Simulation summary

According to CCSD(T)//ωB97X-D3(BJ), the gas-phase ion-pair formation e⁻ + 1-C6H12 → CH2CHCH2CH2⁺ (rearranged) + C2H5⁻ + e⁻ (parent molecule: 1-hexene) (remark: not checked against measurements) has a reaction threshold energy from thermochemistry at 0 K of 10.70 eV.

According to rev-vdW-DF2, an adlayer of CN on Al-terminated Al3Ta(110) (1.4 nm² cell) (remark: the surface itself rearranges; at best metastable in rev-vdW-DF2; lies above a mixture of thinner and denser layers in rev-vdW-DF2; may be far too high, as forms that rebuild the surface were set aside) has a surface work function at 8.6 adsorbates/nm² of 4.73 eV.

According to DD-r²SCAN, N in an interstitial position in diamond cubic silicon (most favourable atomic arrangement for each defect charge) has a trace of the relaxation volume tensor for q = -1, EF at the VBM of 10.3 Å3, a relaxation volume in charge state -1 with the Fermi level at the conduction band minimum of 13.1 Å3, a lowest (most negative or least positive) strain derivative of the formation energy among defect orientations, (001) biaxial tension, charge state -1, Fermi level at the valence band maximum of -81 meV/%, a largest (most positive) strain derivative of the formation energy among defect orientations, (001) biaxial tension, charge state -1, Fermi level at the valence band maximum of -80 meV/%, a strain sensitivity of the defect formation energy under [110] uniaxial tensile stress, signed minimum over orientations (q = -1, Fermi level at VBM) of -102 meV/% and a maximum strain derivative of the defect formation energy over orientations, uniaxial tension along [110], charge state -1, Fermi level at the VBM of 25 meV/%.

According to optB88-vdW//rev-vdW-DF2, the reaction AlCl4* → AlCl3* + Cl* on Al-terminated γ-TiAl(110) (remark: this method puts whole depositions too far uphill) has a ΔE_rxn (species adsorbed separately) of -0.27 eV.

According to r²SCAN ΔSCF, an In atom (with a share of the trapped electrons; neighbours O at 2.08, 2.09 and 2.18 Å; nearest metal Ga at 2.60 Å; 2.91 Å from the defect) at interstitial H (charge -1; as a hydroxyl; nearest metals Zn at 2.3 Å, In at 2.6 Å, Zn at 2.9 Å, In at 2.9 Å and Ga at 2.9 Å) in InGaZnO4 (amorphous, low density, 5.53 g/cm³) (remark: not checked against measurements; a learned potential made the glass; metals trap two of the electrons, and in HSE06 such forms are almost never as stable as charge +1; without the cell's charged background, about 0.2 eV higher per unit of positive charge) has a ΔBE(In 3d) relative to the In mean in the defect-free film of -0.25 eV.

According to scalar-relativistic PBE0, a pair of neutral He and W atoms in vacuum (lowest-lying state found, measured from the free-atom dissociation limit) (remark: not checked against measurements) has a pair interaction energy at an interatomic distance of 0.35 Å of 673.1 eV, a pair interaction energy at an interatomic distance of 0.4 Å of 476.3 eV, a pair interaction energy at an interatomic distance of 0.45 Å of 343.9 eV and a pair interaction energy at an interatomic distance of 0.5 Å of 252.6 eV.

According to r²SCAN+rVV10//rev-vdW-DF2, CH3CC(a) → CH2CC(a) + H(a) on the Si-terminated (111) face of CoSi2 (remark: not checked against measurements) has a ΔE_rxn (species adsorbed separately) of 0.27 eV.

At the LDA on r²SCAN+rVV10 geometries level, an m-Hf0.5Zr0.5O2 (100) slab in vacuum (P21/c, 6 cation layers) (alternating Hf/Zr layers, coverage of 2 HCl per 27 Å² surface cell on each side) (remark: not checked against measurements) shows a surface energy γ (mean of both faces, relative to the crystal and free HCl at 0 K) of -0.44 J/m², a ΔE vs. bulk m-phase (P21/c) and free HCl at 0 K of -126.2 meV per cation and a mean HCl uptake energy per molecule, relative to the adsorbate-free film (negative if downhill) of -2.020 eV.

At the PBEsol ΔSCF on HSE06 geometries level, an O atom (bonded to 2 Si at 1.63 Å with an angle of 135°; 4.8 Å from the defect's centre; 4.0 Å into the amorphous SiO2 from the interface) at an O vacancy (charge 0; 3.5 Å into the amorphous SiO2 from the interface) in a stack of monoclinic HfO2(001) on amorphous SiO2 (remark: atoms' shifts narrowly missed their lab check; one small model of the interface) shows an EB(O 1s, with defect) − EB(O 1s, same atom without defect) of -0.06 eV, an initial-state O 1s binding energy shift relative to the same atom in the defect-free structure of -0.06 eV and a core-hole screening contribution to the O 1s shift with respect to the same atom in the absence of the defect of 0.00 eV.

According to r²SCAN+rVV10, CoCp(CO)2 adsorbed on β-Si3N4(0001) with 6.0 OH and 6.0 NH per nm² (molecular adsorption, coverage 0.67 nm⁻²) (remark: the surface is metastable, as it has a lower form) has a d_min(Co_ads···H_surf), nonbonded of 2.46 Å, a maximum adsorption-induced Co–C bond length change of 0.031 Å and a largest Δr(C–C) upon adsorption of 0.015 Å.

According to r²SCAN + T-matrix and Boltzmann transport, F in an interstitial position in zinc-blende Ge0.5Si0.5 (ordered cell, defect charge -1, scattering by free carriers not included) (remark: this method missed its lab check on dopants that give free carriers; the real, disordered material conducts heat much less well) has a threshold defect concentration (10% decrease in lattice thermal conductivity κ_lat, 300 K) of 1.9e+19 cm⁻³ and a threshold defect concentration (50% decrease in lattice thermal conductivity κ_lat, 300 K) of 2.7e+20 cm⁻³.

At the r²SCAN level, substitutional Mn on the Rh site at the Σ3 (111)[1-10] symmetric tilt grain boundary of CsCl-type RhAl (Rh-site substitution at the loosest site, GB area per solute 0.61 nm²) (remark: not checked against measurements) shows a segregation energy from substitutional solution in the RhAl bulk (negative when the solute is bound) of -0.40 eV.

According to HSE06-D3(BJ)//r²SCAN+rVV10, the reaction O-H* + InMe2(dmp) → O-InMe(dmp)* + CH4 (first ligand exchange; dmp = 3-dimethylaminopropyl) on hydroxylated β-Ga2O3(010) surface (5.8 terminal OH nm⁻², 5.8 bridging OH nm⁻²) (1.37 nm² supercell) (remark: not checked against measurements) has an adsorption energy prior to reaction, negative for binding of -0.92 eV and an energy of reaction from isolated reactants to isolated products, at the best site identified of -1.70 eV.

At the ωB97M(2)//PBE0-D3(BJ) level, the gas-phase reaction Sn(OEt)4 + H2S → Sn(OEt)3(SH) + EtOH (remark: not checked against measurements; the barrier from the reactants' complex may be much higher) shows an enthalpy of activation, ΔH‡, at T = 298 K for a single step, with separated reactants as the zero of enthalpy of 4.5 kJ mol⁻¹.

At the r²SCAN+rVV10//rev-vdW-DF2 level, Al(CH3)2Cl2* + Cu* → Al(CH3)Cl2* + Cu(CH3)* on Al-terminated θ-CuAl2(001) (remark: this method puts whole depositions too far uphill; the surface itself rearranges) shows a ΔE_rxn (species adsorbed separately) of 0.18 eV.

At the ωB97M-V//ωB97X-D3(BJ) level, the gas-phase ion-pair formation e⁻ + CuCp2 → CuCp⁺ + Cp⁻ + e⁻ (remark: not checked against measurements) shows a reaction threshold energy from thermochemistry at 0 K of 7.61 eV.